Q: What does HSE06 hybrid DFT give for beta-NaS?
A: The calculated smallest direct gap is 2.409 eV.